DFT results

With optB88-vdW on rev-vdW-DF2 geometries, we obtain for an ordered monolayer of the carboxylic acid C19H38O2 (R-COOH → RCOO* + H*, R = octadecyl, H* on a surface anion) on bare m-HfO2(-111) surface (2.29 molecules per nm², 1 per cell) (remark: not checked against measurements) a ΔE_rxn per molecule (vs uncoated surface + gas, negative if favourable) of -4.60 eV. With rev-vdW-DF2//r²SCAN+rVV10, we obtain for the reaction Ru(CO)3* + CO(g) → Ru(CO)4* at the added Ru atom (originally bonded to 3 Ru) on Ru(0001) with an adatom (1.57 nm² cell) (remark: not checked against measurements; a state may be metastable; its electronic state is in doubt) a ligand uptake energy (negative = exothermic) of -1.67 eV. Calculations on the splitting of SiF2N(CH3)2* into N(CH3)2* and SiF2* on the tetragonal MoSi2(112) surface with silicon as the outermost layer with r²SCAN+rVV10//rev-vdW-DF2 (remark: not checked against measurements) yield a reaction energy at infinite separation of the adsorbed species of 0.58 eV. With r²SCAN ΔSCF, we obtain for a Zn atom (neighbours O at 1.98, 2.00 and 2.12 Å; H at 1.62 Å; nearest metal In at 3.02 Å; 1.62 Å from the defect) at an O vacancy holding one H (charge +1; as H on metal; the missing O was bonded to 3 In and 1 Zn; nearest metals In at 1.9 Å, Zn at 2.0 Å, In at 2.5 Å, In at 3.1 Å and Zn at 3.5 Å) in In-Ga-Zn oxide (amorphous, 4:2:3 metal atomic ratio) (remark: not checked against measurements; a learned potential made the glass; without the cell's charged background, about 0.2 eV higher per unit of positive charge) a core-electron binding energy shift ΔCEBE of Zn 2p from the Zn mean in the defect-free film of 0.48 eV. Calculations on a full inhibitor layer of isopropanol (bound by iPrOH → C3H7O* + ½ H2) on clean Mo(110) surface (1.54 nm² cell, 3.9 molecules per nm²) with r²SCAN+rVV10 (remark: the full layer's count is a toss-up) yield a diameter of the largest gap after removing the most weakly bound molecule of 3.2 Å, a van der Waals surface coverage of 0.89, a diameter of the widest gap between adsorbed molecules of 1.2 Å and a ⟨z_top⟩ of the adsorbed molecules relative to the surface of 4.6 Å. With r²SCAN+rVV10//rev-vdW-DF2, we obtain for the reaction 1/2 [CoCl2]2(g) + 5/2 SiH3N(CH3)2(g) → CoSi2(s) + 1/2 SiCl4(g) + 5/2 HN(CH3)2(g) + 5/2 H2(g) (remark: this method missed its lab check, putting depositions too far uphill) a reaction energy from total electronic energies of -2.84 eV, a reaction Gibbs energy at 200 °C with all gaseous species at partial pressures of 1 bar of -3.79 eV, a reaction Gibbs energy at 300 °C with all gaseous species at partial pressures of 1 bar of -4.00 eV and a reaction Gibbs energy at 400 °C with all gaseous species at partial pressures of 1 bar of -4.21 eV. With optB88-vdW//r²SCAN+rVV10, we obtain for the reaction SiH3(nBu) → SiH2(nBu)* + H* (SiH3(nBu) = butylsilane) on TiN (100), bare (1.16 nm² cell) (remark: r2SCAN+rVV10 missed its lab check on barriers) a transition-state energy relative to the adsorbed state of 0.93 eV and an apparent activation energy relative to the separated reactants of -0.07 eV. Calculations on WCl6 adsorbed on amorphous SiO2 with 4.1 OH per nm² (coverage 0.69 per nm², intact) with ωB97M-V//r²SCAN+rVV10 (remark: the same calculation in r2SCAN+rVV10 missed its lab check; one small patch, and a learned potential made the glass; the surface is metastable, as it has a lower form) yield an energy of adsorption, negative when adsorption is favorable of -0.85 eV. With HISS, we obtain for the V_{O} defect in hafnon (HfSiO4) (net spin 0 μB at charge 0 and 1 μB at charge -1) (remark: one charge is never the lowest (negative U); such values missed their lab check) a reorganization energy in charge state 0, from the optimized geometry of charge state -1 of 1.78 eV, an electron–phonon coupling strength (Huang–Rhys factor) in charge state 0, from the geometry of charge state -1 of 72, an effective phonon energy ħΩ in charge state 0, along the 0/-1 configuration coordinate of 22 meV, a reorganization energy in charge state -1, from the optimized geometry of charge state 0 of 0.98 eV, an electron–phonon coupling strength (Huang–Rhys factor) in charge state -1, from the geometry of charge state 0 of 40 and an effective phonon energy ħΩ in charge state -1, along the 0/-1 configuration coordinate of 18 meV. With r²SCAN on PBEsol geometries, we obtain for Mo80O20 (amorphous) (melt-quenched) (remark: a learned potential made the glass) a N(EF) of 0.63 states/(eV atom). With r²SCAN on r²SCAN+rVV10 geometries, we obtain for intact adsorbed AlHMe2 on clean Rh(111) surface (coverage 1.01 per nm²) (remark: at best metastable, as a reacted form is lower) a Φ (with adsorbate) of 4.70 eV. With rev-vdW-DF2, we obtain for the reaction Hacac* → acac* + H* on Si-terminated PtSi(011) (axes b < a < c) (Hacac: acetylacetone (enol), acac: acetylacetonate) (remark: this method missed its lab check) an intrinsic activation energy of the surface step, from the adsorbed reactant of 1.04 eV and an energy of the activated complex relative to the reactant in the gas phase of -0.93 eV. Calculations on the reaction Si-O + NH3 → Si-NH2 + H-O of one molecule with one Si-O bond in borophosphosilicate glass with a 3:2:14 molar ratio of boron to phosphorus to silicon (model composition Si28B6P4O75) (at one 1.66 Å bond picked for a low transition state, with the attacked Si bonded to 4 O, and the leaving O to 1 P and 1 Si at an angle of 123° to the bond) with r²SCAN+rVV10 (remark: the glass is a bond-switching model; other bonds change too; includes a lasting rearrangement of the glass) yield a zero-point vibrational energy correction for the pre-reactive complex with respect to the separated molecule and glass of 0.14 eV, a zero-point energy correction to the transition-state energy relative to the free gas and the empty glass of 0.05 eV and a ZPE correction to the reaction energy (from the gas-phase molecule and pristine glass) of 0.07 eV. Calculations on an O atom (neighbours Ga at 1.84 Å (which has 3 O), Zn at 1.96 Å (4 O), In at 2.23 Å (6 O); 3.27 Å from the defect) at an O vacancy (charge +1; the missing O was bonded to 2 In and 1 Ga; nearest metals Ga at 1.9 Å, In at 2.2 Å, In at 2.3 Å, Zn at 2.9 Å and In at 3.7 Å) in In-Ga-Zn oxide (amorphous, 1:2:1 metal atomic ratio) with LAK on r²SCAN geometries (remark: a learned potential made the glass; this form is never the stable one in HSE06) yield a s-channel spin population in the atom's projector augmented-wave sphere of 0.004 electrons and a l = 1 projected spin population in the atom's PAW augmentation sphere of 0.043 electrons. With ωB97M-V/SMD//B3LYP-D4 with no outer waters, we obtain for the aqueous equilibrium [GaCl5]²⁻ + Cl⁻ ⇌ [GaCl6]³⁻ (remark: this method missed its lab check; the method's mean absolute error on like measurements is 8.1 log units) a log10 of the association constant at 25 °C of -9.4 and a ΔrG⦵(25 °C) of 53.7 kJ mol⁻¹. Calculations on a Si atom (bonded to 3 O at 1.62 to 1.67 Å and 1 Si at 2.51 Å; 1.4 Å from the defect's centre; 2.4 Å into the amorphous SiO2 from the Si/SiO2 interface at the channel's upper face) at an O vacancy (charge 0; 2.2 Å into the amorphous SiO2 from the Si/SiO2 interface at the channel's upper face) in a stack of HfO2/SiO2 on Si(001) with r²SCAN ΔSCF on HSE06 geometries (remark: atoms' shifts narrowly missed their lab check; one small model of the interface; the frozen core made Si's shifts 12% too large in test molecules; includes this model's interface dipole) yield a Si 2p CLS vs. the average BE inside defect-free Si of 3.22 eV. With HSE06 on r²SCAN geometries, we obtain for SnO2 (tetragonal, P42/mnm) with 3.12% F occupancy of the O site (1.7×10²¹ cm⁻³) (periodic array of neutral dopants, at the undoped r2SCAN lattice, no spin-orbit coupling) (remark: this method missed its lab check) a calculated doping-induced change in the separation of the host-like conduction and valence band edges of -0.219 eV. Calculations on the reaction SiH3* + H* → SiH2* + H2(g) (elimination from an adsorbed fragment; the group's H leaves with the other site's H, and its Si atom bonds to that site) at neighbouring atoms of two dimers in one row (Si-SiH3 and Si-H) on otherwise H-covered Si(001) with a (2×1) reconstruction (2.36 nm² cell) with rev-vdW-DF2//r²SCAN+rVV10 (remark: not checked against measurements) yield an activation energy of 2.97 eV and an Eb,rev referenced to the adsorbed products of 1.90 eV. Calculations on the Na–Te pair (neutral atoms, isolated) (lowest electronic state found, relative to the separate atoms) with scalar-relativistic ωB97M-V (remark: not checked against measurements) yield an interaction energy at a separation of 0.25 Å of 6289.1 eV, an interaction energy at a separation of 0.3 Å of 4174.3 eV, an interaction energy at a separation of 0.35 Å of 2914.4 eV, an interaction energy at a separation of 0.45 Å of 1496.3 eV, an interaction energy at a separation of 0.5 Å of 1102.4 eV and an interaction energy at a separation of 0.6 Å of 638.6 eV. With DFT (r2SCAN), we obtain for an O atom (neighbours Zn at 1.96 Å (which has 4 O), Zn at 1.97 Å (4 O), In at 2.06 Å (4 O); 2.31 Å from the defect) at interstitial H (charge -1; as H on metal; nearest metals In at 1.8 Å, Zn at 2.0 Å, In at 2.2 Å, In at 2.7 Å and Zn at 2.8 Å) in amorphous InGaZnO4 (remark: not checked against measurements; a learned potential made the glass; usually not the lowest form at this charge; without the cell's charged background, about 0.2 eV higher per unit of positive charge; with the core hole its sign may differ) an initial-state contribution to the O 1s binding energy shift from the average over O atoms in the defect-free film of -0.49 eV and a change in the atom's initial-state O 1s binding energy on introducing the defect of -0.90 eV. Calculations on adsorbed H2O on bare W(110) (coverage 0.88 per nm², intact) with r²SCAN+rVV10 (remark: this method missed its lab check) yield an energy of adsorption, negative when adsorption is favorable of -0.86 eV. Calculations on an added C atom (bonded to 3 Ti at 2.08 to 2.21 Å and 2 Hf at 2.12 to 2.24 Å; 1.4 Å outside the electrode's outer plane that the polarization points towards) at C on O's site (1.4 Å outside the electrode's outer plane that the polarization points towards) in a stack of TiN(111)/orthorhombic Hf0.5Zr0.5O2/TiN(111) stack with 5.6 additional O atoms per nm² with PBEsol ΔSCF on r²SCAN geometries (remark: atoms' shifts narrowly missed their lab check; one small model of the interface; the oxide has a head-to-head domain wall; the oxide's binding energies are probably too high) yield a C 1s BE (vs. EF, calibrated to one measured line) of 282.46 eV. Calculations on a free-standing (011) film of 8 cation layers cut from polar orthorhombic (Pca21) Hf0.5Zr0.5O2 (polar axis c, Hf and Zr in alternate planes, 1×2 cell, with 1 × (O²⁻ added on the positive face and O²⁻ taken off on the negative face) per 75 Å² cell) with r²SCAN+rVV10 (remark: not checked against measurements) yield an interlayer relaxation between cation layers 1 and 2 relative to the bulk (numbered from the positive polar surface) of -16.7 %, an interlayer relaxation between cation layers 2 and 3 relative to the bulk (numbered from the positive polar surface) of 5.0 %, an interlayer relaxation between cation layers 3 and 4 relative to the bulk (numbered from the positive polar surface) of -2.4 %, an interlayer relaxation between cation layers 4 and 5 relative to the bulk (numbered from the positive polar surface) of 1.3 %, an interlayer relaxation between cation layers 5 and 6 relative to the bulk (numbered from the positive polar surface) of -1.9 % and an interlayer relaxation between cation layers 6 and 7 relative to the bulk (numbered from the positive polar surface) of 5.1 %. Calculations on a nearest-neighbor O_{i}–Hf_{In} pair in bixbyite In2O3 [Ia-3] (charge +1, on the In site with 6 O at 2.13 to 2.23 Å) with DFT (r2SCAN) (remark: such values missed their lab check) yield an O 1s XPS binding energy shift from the pristine host (initial-state approximation, one atom 1.0 Å away from the defect center) of 2.14 eV, an O 1s XPS binding energy shift from the pristine host (initial-state approximation, one atom 1.5 Å away from the defect center) of 2.64 eV, an O 1s XPS binding energy shift from the pristine host (initial-state approximation, one atom 2.1 Å away from the defect center) of 0.36 eV, an O 1s XPS binding energy shift from the pristine host (initial-state approximation, one atom 2.2 Å away from the defect center) of 0.40 eV, an O 1s XPS binding energy shift from the pristine host (initial-state approximation, one atom 2.3 Å away from the defect center) of 0.39 eV and an O 1s XPS binding energy shift from the pristine host (initial-state approximation, one atom 2.8 Å away from the defect center) of 0.41 eV. With r²SCAN+rVV10, we obtain for a 6-atom Ti cluster on bare GaN(10-10) (remark: this method missed its lab check; reactions weren't searched for, so a lower one may exist) an energy of a surface-bond-breaking form relative to the ground-state intact form of -5.23 eV. Calculations on gaseous Ni(NH2) (name: amidonickel) with ωB97X-D3(BJ) yield a R_Ni–N of 1.764 Å. Calculations on the etch step (*N)SnF3 + H2O(g) → *NH + SnF3(OH)(g) (H2O breaking the last Sn-N back bond; once the site has reacted with 2 HF; Sn in place of the reacting Si atom; the site also has a dative bond to *NH; the site also has a dative bond to *NH2) on β-Si3N4(0001) with 6.0 NH2 and 6.0 NH per nm² (1.50 nm² cell) with HSE06-D3(BJ)//r²SCAN+rVV10 yield a calculated band gap of the thin slab before the reaction step, including surface states of 4.84 eV, a vacuum-referenced highest occupied eigenvalue of the slab prior to the step of -5.92 eV, a lowest unoccupied level of the slab relative to the vacuum level before reaction of -1.08 eV, a calculated HOMO–LUMO gap of the thin slab after the step (including surface states, any gaseous product removed) of 4.28 eV, a top of the slab's occupied states relative to vacuum at the end of the step, with any evolved gas removed of -5.05 eV and a lowest unoccupied energy level of the slab relative to vacuum after the reaction step and removal of any gaseous product of -0.77 eV. With DD-r²SCAN, we obtain for the Tc_{Si} defect in 4H-SiC (on the quasi-cubic site of Si, net spin 2 μB at charge +1 and 1 μB at charge 0) a configuration-coordinate difference ΔQ between the q = +1 and q = 0 equilibrium geometries of 0.76 amu^½ Å and a largest shift in atomic position between the relaxed +1 and 0 charge states of 0.05 Å. Calculations on the reaction Ni(tmeda)Cl2* + BH2* → Ni(tmeda)Cl* + BH2Cl* on Ni(111) (tmeda: tetramethylethylenediamine) with r²SCAN+rVV10//rev-vdW-DF2 (remark: this method puts whole depositions too far uphill) yield a reaction energy at infinite separation of the adsorbed species of -0.73 eV. Calculations on IrF6(s) (molecular crystal, space group Pnma, 4 formula units per primitive cell) with rev-vdW-DF2 (remark: this method missed its lab check on differences between like compounds; melting and decomposition are ignored; this functional's sublimation energies depend on the pseudopotentials) yield a base-10 logarithm of the vapor pressure in Pa at -150 °C of -1.8, a base-10 logarithm of the vapor pressure in Pa at -100 °C of 2.6, a base-10 logarithm of the vapor pressure in Pa at -50 °C of 4.9, a base-10 logarithm of the vapor pressure in Pa at 25 °C of 6.9 and a sublimation temperature at 1 Torr vapor pressure of 166 K. With CCSD(T)//ωB97X-D3(BJ), we obtain for the gas-phase dissociative electron attachment e⁻ + InCl2(OSiH3) → InCl2⁻ + SiH3O (remark: not checked against measurements) a thermodynamic threshold energy at 0 K of 0.45 eV. With harmonic transition-state theory on rev-vdW-DF2, we obtain for the CH2CCCHCHC* + O* → CHCCCHCHC* + OH* step on the (211) surface of Ir (remark: this method missed its lab check on barriers) a log10 of the forward rate constant in s⁻¹ at 200 °C, per site at unit coverages of -5.7, a log10 of the forward rate constant in s⁻¹ at 300 °C, per site at unit coverages of -2.4, a log10 of the forward rate constant in s⁻¹ at 400 °C, per site at unit coverages of 0.0 and a log₁₀(k_−1/s⁻¹), reverse step, per site with θ = 1 for each reacting adsorbate, T = 300 °C of -3.1.